First-principles data

Na3Cr(PO4)2 [C2/m] by r2SCAN + spin-orbit coupling → local orbital moment on Cr with [−0.24 0.08 1] as the spin quantisation axis -0.026 μB, local orbital moment on Cr with [1 −0.84 0.41] as the spin quantisation axis -0.026 μB
tetragonal Al₄Cr₂Hf [I4/mmm, #139] by r2SCAN + spin-orbit coupling → orbital contribution to the Cr magnetic moment with spins oriented along the c axis 0.010 μB, Cr orbital moment for magnetization along the a axis -0.004 μB